* Zr3Rh2PdAl3(10-10) (P-62m), 12.3 Å film: rev-vdW-DF2 work function 4.12 eV
* MgMnGe(100) (P4/nmm), 7.7 Å film: r²SCAN+rVV10 (remark: doubtful) work function 4.17 eV
* Mg5CdS6, (010) film, about 11 Å thick ({110} on the underlying cubic axes), with Te for the outermost S: SG4 work function 3.78 eV
* MgHfZn(100) (P4/nmm), 6.4 Å film: GGA-PBEsol work function 3.63 eV